We ran r²SCAN+rVV10 on wurtzite AlN alloyed with Ca and Sn at 25% and 25% of the cation sites, respectively (no applied stress, one SQS realization with cell contents Al24Ca12Sn12N48, uniformly poled (one domain)) (remark: this method missed its lab check) and found that its piezoelectric constant d33 is 12.5 pm/V, its piezoelectric constant d31 is -5.4 pm/V, its piezoelectric constant d15 is -5.7 pm/V and its piezoelectric constant d33,f of a clamped film (along c) is 7.48 pm/V.
When polar orthorhombic (Pca21) Hf0.5Zr0.5O2 with Na on 6.25% of the cation sites and compensating vacancies on 4.69% of the O sites (stress-free, one quasi-random Hf15Zr15Na2O61 cell, single domain, axis 1 the long one and 3 along the polarization as counted from fluorite) is calculated with r²SCAN+rVV10 (remark: not checked against measurements), the piezoelectric constant d33 is -1.3 pm/V, the piezoelectric constant d31 is 8.6 pm/V, the piezoelectric constant d32 is -7.0 pm/V, the piezoelectric constant d15 is 4.1 pm/V, the piezoelectric constant d24 is 12.1 pm/V and the piezoelectric constant d33,f of a clamped film (along c) is -1.32 pm/V.
We ran r²SCAN+rVV10 on polar orthorhombic ZrO2 (space group Pca2_1) with 3.12% of the cations replaced by V and 1.56% of the anions replaced by N (fully relaxed (zero stress), one Zr31VO63N SQS realization, single ferroelectric domain, Voigt axes 1 ∥ long lattice vector and 3 ∥ P counted from fluorite) (remark: not checked against measurements; functionals disagree widely) and found that its piezoelectric constant d33 is -2.5 pm/V and its piezoelectric constant d33,f of a clamped film (along c) is -4.71 pm/V.
When wurtzite AlN alloyed with Be and Ti at 4.17% and 4.17% of the cation sites, respectively (no applied stress, one SQS realization with cell contents Al44Be2Ti2N48, uniformly poled (one domain)) is calculated with r2SCAN meta-GGA (remark: the same calculation in r2SCAN+rVV10 missed its lab check), the piezoelectric constant d33 is 5.4 pm/V, the piezoelectric constant d31 is -2.1 pm/V, the piezoelectric constant d15 is -2.0 pm/V and the piezoelectric constant d33,f of a clamped film (along c) is 4.16 pm/V.
We ran r2SCAN meta-GGA on polar orthorhombic (Pca21) HfO2 with Ca on 3.12% of the cation sites and Mo on 3.12% of the cation sites (stress-free, one quasi-random Hf30CaMoO64 cell, single domain, axis 1 the long one and 3 along the polarization as counted from fluorite) (remark: not checked against measurements) and found that its piezoelectric constant d33 is -1.6 pm/V, its piezoelectric constant d31 is -6.6 pm/V, its piezoelectric constant d32 is -1.8 pm/V, its piezoelectric constant d15 is -4.5 pm/V, its piezoelectric constant d24 is 7.2 pm/V and its piezoelectric constant d33,f of a clamped film (along c) is -3.72 pm/V.
When ferroelectric orthorhombic ZrO2 (space group Pca21) with 1.56% of the anion sites occupied by N and 1.56% by H (0 GPa, relaxed Zr32O62NH supercell, single domain, 1-axis on the long axis, 3-axis on the polarization vector as defined from cubic fluorite) is calculated with DFT (PBEsol) (remark: not checked against measurements), the piezoelectric constant d33 is -2.0 pm/V, the piezoelectric constant d31 is -2.0 pm/V, the piezoelectric constant d32 is -3.1 pm/V, the piezoelectric constant d15 is -2.9 pm/V, the piezoelectric constant d24 is 9.1 pm/V and the piezoelectric constant d33,f of a clamped film (along c) is -3.71 pm/V.
We ran DFT (PBEsol) on wurtzite-type ZnS with magnesium substituted on 4.17% of the cation sites (no applied stress, one SQS realization with cell contents Zn46Mg2S48, uniformly poled (one domain)) (remark: not checked against measurements) and found that its piezoelectric constant d33 is 2.2 pm/V, its piezoelectric constant d31 is -1.4 pm/V, its piezoelectric constant d15 is -3.9 pm/V and its piezoelectric constant d33,f of a clamped film (along c) is 1.33 pm/V.
We ran HSE06 hybrid DFT on polar orthorhombic HfO2 (space group Pca2_1) with 6.25% of the cations replaced by Y and 3.12% of the anions replaced by H (fully relaxed (zero stress), one Hf30Y2O62H2 SQS realization, single ferroelectric domain, Voigt axes 1 ∥ long lattice vector and 3 ∥ P counted from fluorite) (remark: not checked against measurements) and found that its piezoelectric constant d33 is -1.6 pm/V, its piezoelectric constant d31 is -3.6 pm/V, its piezoelectric constant d32 is -1.6 pm/V, its piezoelectric constant d15 is -3.2 pm/V, its piezoelectric constant d24 is 5.2 pm/V and its piezoelectric constant d33,f of a clamped film (along c) is -3.03 pm/V.
When polar orthorhombic (Pca21) HfO2 with Sc on 6.25% of the cation sites and V on 6.25% of the cation sites (fully relaxed (zero stress), one Hf28Sc2V2O64 SQS realization, single ferroelectric domain, Voigt axes 1 ∥ long lattice vector and 3 ∥ P counted from fluorite) is calculated with r²SCAN+rVV10 (remark: not checked against measurements; uncertain, as one strain is very soft), the piezoelectric constant d33 is -3.4 pm/V, the piezoelectric constant d31 is -15.8 pm/V, the piezoelectric constant d32 is -3.4 pm/V, the piezoelectric constant d15 is -5.7 pm/V and the piezoelectric constant d24 is 7.1 pm/V.
When polar orthorhombic (Pca21) HfO2 with Si on 6.25% of the cation sites and Sn on 6.25% of the cation sites (stress-free, one quasi-random Hf28Si2Sn2O64 cell, single domain, axis 1 the long one and 3 along the polarization as counted from fluorite) is calculated with r2SCAN meta-GGA (remark: not checked against measurements; the polar phase is strongly distorted; uncertain, as one strain is very soft), the piezoelectric constant d33 is -9.0 pm/V, the piezoelectric constant d31 is -21.1 pm/V, the piezoelectric constant d32 is 4.6 pm/V, the piezoelectric constant d15 is -29.1 pm/V and the piezoelectric constant d24 is 6.9 pm/V.
When polar orthorhombic Hf0.25Zr0.75O2 (space group 29) with cation-site Sr at 6.25% and compensating O vacancies on 3.12% of the O sublattice (fully relaxed (zero stress), one Zr23Hf7Sr2O62 SQS realization, single ferroelectric domain, Voigt axes 1 ∥ long lattice vector and 3 ∥ P counted from fluorite) is calculated with DFT (PBEsol) (remark: not checked against measurements), the piezoelectric constant d33 is -2.5 pm/V, the piezoelectric constant d31 is -0.9 pm/V, the piezoelectric constant d32 is -4.4 pm/V, the piezoelectric constant d15 is -4.1 pm/V, the piezoelectric constant d24 is 7.3 pm/V and the piezoelectric constant d33,f of a clamped film (along c) is -4.28 pm/V.
We ran HSE06 hybrid DFT on polar orthorhombic (Pca21) Hf0.5Zr0.5O2 with Ho on 12.5% of the cation sites and compensating vacancies on 3.12% of the O sites (stress-free, one quasi-random Hf14Zr14Ho4O62 cell, single domain, axis 1 the long one and 3 along the polarization as counted from fluorite) (remark: not checked against measurements; functionals disagree widely) and found that its piezoelectric constant d33 is -0.4 pm/V and its piezoelectric constant d33,f of a clamped film (along c) is -1.00 pm/V.